DFT results

- HI adsorbed on Mo(110) precovered with 12.5 CO per nm², 1.12 nm² cell: rev-vdW-DF2 (remark: this method missed its lab check on clean surfaces; an adsorbed state may be short-lived; it binds differently on the clean surface) adsorption energy relative to that on the clean surface (positive = destabilized) 0.77 eV
- SiH3CH3 on the Si-terminated TiSi2(111) slab (Strukturbericht C54, initial Br adatom density 8.8 per nm²), 1.36 nm² of surface per periodic cell: RPBE//rev-vdW-DF2 (remark: the same calculation in rev-vdW-DF2 missed its lab check on clean surfaces; the surface itself rearranges; an adsorbed state may be short-lived; the layer has a lower arrangement that the search missed; the search may have missed a lower arrangement of the layer; may include a further rebuilding of the surface; the layer is metastable; it binds differently on the clean surface) adsorption energy relative to that on the clean surface (positive = destabilized) -0.06 eV
- H2 adsorbed on Ir(111) precovered with 2.5 (Cp) per nm², 1.61 nm² cell: r2SCAN+rVV10//rev-vdW-DF2 (remark: the same calculation in rev-vdW-DF2 missed its lab check on clean surfaces; the clean surface's cell may differ in width) adsorption energy relative to that on the clean surface (positive = destabilized) -0.06 eV
- HCO on Ru(0001) with 2.9 preadsorbed PF3 per nm², 1.02 nm² of surface per periodic cell: r2SCAN+rVV10//rev-vdW-DF2 (remark: the same calculation in rev-vdW-DF2 missed its lab check on clean surfaces; an adsorbed state may be short-lived) adsorption energy relative to that on the clean surface (positive = destabilized) 0.01 eV
- SiHCl3 adsorbed on Co/Si-terminated CoSi(100) precovered with 3.4 CH2CHCH2 per nm², 1.17 nm² cell: rev-vdW-DF2 (remark: this method missed its lab check on clean surfaces; the layer rearranges into a higher form than its reference, and a lower one may exist; a pose with a barely broken bond is lower; an adsorbed state may be short-lived; it may split as it lands) adsorption energy relative to that on the clean surface (positive = destabilized) 0.31 eV